DFT results

formula & case & functional & remark & result \\
\hline
Y,Ga-codoped polar orthorhombic (Pca2_1) ZrO$_2$ with Y on 3.12% and Ga on 3.12% of the cation sites and compensating vacancies on 1.56% of the O sites & stress-free, one quasi-random Zr30YGaO63 cell, lowest unconstrained path found for polarization reversal in 32 formula units & r²SCAN+rVV10 & not checked against measurements; its saddle is one of uniform reversal & polarization switching barrier 23.1 meV per formula unit \\
gallium-doped ZrO$_2$ in the polar Pca2_1 phase, Ga on 6.25% of cation sites with compensating V_O on 1.56% of O sites & stress-free, one quasi-random Zr30Ga2O63 cell, uniform polarization reversal with oxygen crossing the cation planes, through Pbcm & PBEsol & not checked against measurements & polarization switching barrier 126.0 meV per formula unit; ΔE between final and initial polarization states, E$_{final}$ − E$_{initial}$, with dopants kept on their original sites 8.4 meV per formula unit; ½ΔP on switching, c-axis component 70.9 μC/cm² \\
Y,Gd-codoped polar orthorhombic (Pca2_1) Hf$_{0.5}$Zr$_{0.5}$O$_2$ with Y on 6.25% and Gd on 6.25% of the cation sites and compensating vacancies on 3.12% of the O sites & stress-free, one quasi-random Hf14Zr14Y2Gd2O62 cell, lowest unconstrained path found for polarization reversal in 32 formula units & LDA & not checked against measurements & polarization switching barrier 63.6 meV per formula unit \\
w-Zn$_{0.67}$Mg$_{0.33}$O:Sr with Sr at 8.33% of cation sites & stress-free, one quasi-random Zn28Mg16Sr4O48 cell, lowest unconstrained path found for polarization reversal in 48 formula units & PBEsol & not checked against measurements & polarization switching barrier 43.6 meV per formula unit \\
polar orthorhombic (Pca21) ZrO2 with Gd on 6.25% of the cation sites and compensating vacancies on 1.56% of the O sites & (111) film at +2% biaxial strain, one quasi-random Zr30Gd2O63 cell, lowest unconstrained path found for polarization reversal in 32 formula units & r²SCAN+rVV10 & not checked against measurements & polarization switching barrier 3.1 meV per formula unit \\
lutetium-doped HfO$_2$ in the polar Pca2_1 phase, Lu on 12.5% of cation sites with compensating V_O on 3.12% of O sites & stress-free, one quasi-random Hf28Lu4O62 cell, uniform polarization reversal through the tetragonal structure & r²SCAN+rVV10 & not checked against measurements; the tetragonal structure is distorted & polarization switching barrier 44.1 meV per formula unit; ΔE between final and initial polarization states, E$_{final}$ − E$_{initial}$, with dopants kept on their original sites 31.0 meV per formula unit; ½ΔP on switching, c-axis component 42.7 μC/cm² \\
polar orthorhombic (Pca21) ZrO2 with Ca on 3.12% of the cation sites and compensating vacancies on 1.56% of the O sites & (111) film at +3% biaxial strain, one quasi-random Zr31CaO63 cell, lowest unconstrained path found for polarization reversal in 32 formula units & r²SCAN+rVV10 & not checked against measurements & polarization switching barrier 11.5 meV per formula unit \\
polar orthorhombic (Pca21) ZrO2 with Y on 12.5% of the cation sites and compensating vacancies on 3.12% of the O sites, with the dopants clustered on neighbouring sites & stress-free, Zr28Y4O62 cell, lowest unconstrained path found for polarization reversal in 32 formula units & LDA & not checked against measurements; the polar phase is strongly distorted & polarization switching barrier 48.5 meV per formula unit \\
Pca2₁ HfO$_2$ with In on 6.25% and Ta on 6.25% of the cation sites & stress-free, one quasi-random Hf28In2Ta2O64 cell, lowest unconstrained path found for polarization reversal in 32 formula units & LDA & not checked against measurements & polarization switching barrier 56.5 meV per formula unit \\
magnesium-doped HfO$_2$ in the polar Pca2_1 phase, Mg on 3.12% of cation sites with compensating V_O on 1.56% of O sites & (111) film at 0% biaxial strain, one quasi-random Hf31MgO63 cell, lowest unconstrained path found for polarization reversal in 32 formula units & HSE06 on r²SCAN+rVV10 geometries & not checked against measurements & polarization switching barrier 36.1 meV per formula unit \\
polar orthorhombic (Pca21) ZrO2 with Ce on 6.25% of the cation sites, with the dopants filling adjacent cation planes in turn, normal to the polar phase's c axis & stress-free, Zr30Ce2O64 cell, uniform polarization reversal through the tetragonal structure & LDA & not checked against measurements & polarization switching barrier 23.7 meV per formula unit; ΔE between final and initial polarization states, E$_{final}$ − E$_{initial}$, with dopants kept on their original sites 0.0 meV per formula unit; ½ΔP on switching, c-axis component 53.0 μC/cm² \\
polar orthorhombic (Pca21) Hf0.5Zr0.5O2 with Ca on 3.12% of the cation sites and compensating vacancies on 1.56% of the O sites & (001) film at -3% biaxial strain, one quasi-random Zr16Hf15CaO63 cell, uniform polarization reversal with the polar and spacer layers swapping roles & r²SCAN & not checked against measurements & polarization switching barrier 62.4 meV per formula unit; ΔE between final and initial polarization states, E$_{final}$ − E$_{initial}$, with dopants kept on their original sites 25.8 meV per formula unit; ½ΔP on switching, c-axis component 56.9 μC/cm² \\
Pca2₁ HfO$_2$ with La on 6.25% and Nb on 6.25% of the cation sites & stress-free, one quasi-random Hf28La2Nb2O64 cell, uniform polarization reversal with the polar and spacer layers swapping roles & r²SCAN+rVV10 & not checked against measurements; another path to the same state is lower & polarization switching barrier 67.7 meV per formula unit \\
wurtzite-type ZnO & stress-free, uniform polarization reversal through the layered hexagonal structure & r²SCAN & not checked against measurements & polarization switching barrier 118.8 meV per formula unit \\
w-GaN:Sc with Sc at 8.33% of cation sites & (0001) film at +2% biaxial strain, one quasi-random Ga44Sc4N48 cell, uniform polarization reversal through the layered hexagonal structure & r²SCAN+rVV10 & not checked against measurements & polarization switching barrier 414.0 meV per formula unit; ΔE between final and initial polarization states, E$_{final}$ − E$_{initial}$, with dopants kept on their original sites 0.0 meV per formula unit \\
magnesium-doped HfO$_2$ in the polar Pca2_1 phase, Mg on 6.25% of cation sites with compensating V_O on 3.12% of O sites & stress-free, one quasi-random Hf30Mg2O62 cell, uniform polarization reversal with oxygen crossing the cation planes, through Pbcm & r²SCAN & not checked against measurements & polarization switching barrier 177.1 meV per formula unit; ΔE between final and initial polarization states, E$_{final}$ − E$_{initial}$, with dopants kept on their original sites 18.8 meV per formula unit; ½ΔP on switching, c-axis component 69.9 μC/cm² \\
scandium-doped Hf$_{0.5}$Zr$_{0.5}$O$_2$ in the polar Pca2_1 phase, Sc on 6.25% of cation sites with compensating V_O on 1.56% of O sites & (001) film at 0% biaxial strain, one quasi-random Hf15Zr15Sc2O63 cell, uniform polarization reversal through the tetragonal structure & r²SCAN & not checked against measurements & polarization switching barrier 50.5 meV per formula unit; ΔE between final and initial polarization states, E$_{final}$ − E$_{initial}$, with dopants kept on their original sites 6.5 meV per formula unit; ½ΔP on switching, c-axis component 48.4 μC/cm² \\
wurtzite Ga$_{0.75}$Sc$_{0.25}$N with charge-compensating vacancies on 4.17% of cation sites and 4.17% of N sites & stress-free, one quasi-random Ga34Sc12N46 cell, uniform polarization reversal through the layered hexagonal structure & HSE06 on r²SCAN+rVV10 geometries & not checked against measurements; includes an atom's hop to another site & polarization switching barrier 287.7 meV per formula unit \\
Pca2₁ HfO$_2$ with Sc on 3.12% and Nb on 3.12% of the cation sites & stress-free, one quasi-random Hf30ScNbO64 cell, uniform polarization reversal through the tetragonal structure & HSE06 on r²SCAN+rVV10 geometries & not checked against measurements & polarization switching barrier 73.5 meV per formula unit \\
polar orthorhombic (Pca21) ZrO2 with Y on 6.25% of the cation sites and compensating vacancies on 1.56% of the O sites & (001) film at -2% biaxial strain, one quasi-random Zr30Y2O63 cell, lowest unconstrained path found for polarization reversal in 32 formula units & PBEsol & not checked against measurements & polarization switching barrier 23.4 meV per formula unit \\
polar orthorhombic (Pca21) ZrO2 with Sr on 3.12% of the cation sites and compensating vacancies on 1.56% of the O sites & (111) film at +1% biaxial strain, one quasi-random Zr31SrO63 cell, lowest unconstrained path found for polarization reversal in 32 formula units & PBEsol & not checked against measurements & polarization switching barrier 23.4 meV per formula unit \\
Sn-doped, O-deficient polar orthorhombic Pca2_1 HfO$_2$ with Sn on 3.12% of cation sites and uncompensated vacancies on 3.12% of O sites & stress-free, one quasi-random Hf31SnO62 cell, uniform polarization reversal with oxygen crossing the cation planes, through Pbcm & r²SCAN & not checked against measurements & polarization switching barrier 183.5 meV per formula unit; ΔE between final and initial polarization states, E$_{final}$ − E$_{initial}$, with dopants kept on their original sites 38.2 meV per formula unit; ½ΔP on switching, c-axis component 71.0 μC/cm² \\
La,Ge-codoped polar orthorhombic (Pca2_1) ZrO$_2$ with La on 12.5% and Ge on 6.25% of the cation sites and compensating vacancies on 3.12% of the O sites & stress-free, one quasi-random Zr26La4Ge2O62 cell, lowest unconstrained path found for polarization reversal in 32 formula units & HSE06 on r²SCAN+rVV10 geometries & not checked against measurements; the polar phase is strongly distorted; a more distorted form of the stress-free polar phase is lower & polarization switching barrier 89.1 meV per formula unit \\
w-Al$_{0.75}$Sc$_{0.25}$N with Zn at 18.8% of the metal sites and charge-balancing vacancies at 6.25% of the N sites & stress-free, one quasi-random Al27Sc12Zn9N45 cell, uniform polarization reversal through the layered hexagonal structure & LDA & not checked against measurements & polarization switching barrier 40.3 meV per formula unit; ΔE between final and initial polarization states, E$_{final}$ − E$_{initial}$, with dopants kept on their original sites -5.7 meV per formula unit \\